Calculated properties

Si₀.₅Ge₀.₅(100) with an Si-OH and an Ge-H end to every dimer, on alternate sides of the row, etch step (*GeH)(*Si)2Si(OH) + HBr(g) → (*Si)2SiBr(OH) + *GeH2 (HBr breaking the Si-Ge dimer bond), initial Si coordination: O at 1.66, Si at 2.35, Si at 2.37, Ge at 2.47 Å, lateral cell area 1.22 nm² / r2SCAN+rVV10 (remark: not checked against measurements; one random arrangement of the alloy) / reaction energy (from the separated reactants to the product) -1.11 eV
vapor-phase oxidative addition (OA) step RhH(PF₃)₃ + H₂ → RhH₃(PF₃)₃ / ωB97M-V//ωB97X-D3(BJ) (remark: this method missed its lab check on activation energies; DFT didn't confirm the whole path) / transition-state enthalpy at 298 K (relative to the separated reactants, singlet path, step 2 of 2) -30.3 kJ/mol
hydroxylated (1̄11) surface of monoclinic HfO₂ (2.3 terminal OH/nm², 2.3 bridging OH/nm², 2.3 H₂O/nm²), C atom (bonded to 3 H and C) of intact adsorbed acetic acid, surface concentration Γ = 0.76 nm⁻² / r2SCAN on r2SCAN+rVV10 geometries (remark: at best metastable, as a reacted form is lower) / Bader charge of C (ground state) -0.01 e / Bader charge of C (with the core hole, counting its charge) -1.10 e / adsorbate's gain of Bader electrons with the core hole (which overstates the charge transfer) 0.11
carbon substituting for oxygen together with added hydrogen near the amorphous HfO₂/amorphous InGaZnO₄ interface, 1.0 Å into the a-InGaZnO₄ from interface 2 / HSE06 (remark: one site in one model) / net spin moment (charge state 0) 1 μB / largest Hirshfeld spin of one atom, on C (charge state 0) 0.57 μB
Si–Ge bond oxidation in Si(OH)₂F-GeH₃ (SiGe model cluster) by aqueous HO₂⁻, 3 more waters included explicitly, 1 mol dm⁻³ etchant, oxidation proceeds stepwise / PBE0-D3(BJ)/SMD//B3LYP-D4 (remark: this method missed its lab check; the change with temperature is unreliable; the vibrations don't confirm a saddle; ωB97M-V's barriers for Ge and SiGe are far above those from measured etch rates) / log10 of the Eyring rate per bond in s⁻¹ (80 °C, 1 mol/L of etchant) 7.4
4H-silicon carbide, magnesium replacing silicon paired with boron replacing carbon (Mg_Si–B_C), 4H polytype, charge -1, on the C site with 4 Si at 1.89 Å and the Si site with 4 C at 1.89 to 1.90 Å, atom: B with 3 Si at 1.91 to 1.92 Å and 1 Mg at 2.31 Å, part of the defect / r2SCAN / Bader charge of B (ground state) -2.04 e
bare (100)-oriented TiN surface, one impact of a neutral 15 eV Ar atom, impacting along the normal, in-plane distances 1.08 Å from the uppermost N and 1.12 Å from Ti 0.2 Å below the top, at 0 K, when the force on the projectile peaks / RPBE on r2SCAN geometries (remark: not checked against measurements; one trajectory, not a mean) / potential energy (relative to the slab at rest and the projectile far away) 10.01 eV
HfO₂/SiO₂ on (001) Si₀.₇₅Ge₀.₂₅ coherently strained to silicon, Si atom (bonded to 3 Si at 2.37 to 2.38 Å; 2.1 Å from the defect's centre; 7.4 Å into the Si0.75Ge0.25 from the Si0.75Ge0.25/SiO2 interface at the channel's lower face) at a Si vacancy (charge -2; 7.3 Å into the Si0.75Ge0.25 from the Si0.75Ge0.25/SiO2 interface at the channel's upper face) in a stack / r2SCAN ΔSCF on HSE06 geometries (remark: atoms' shifts narrowly missed their lab check; one small model of the interface; the alloy is an ordered stand-in; an unsure alignment; the frozen core made Si's shifts 12% too large in test molecules; not converged with the cell's size) / core-level Si 2p binding-energy shift (relative to the mean line inside the Si0.75Ge0.25 without the defect) -1.31 eV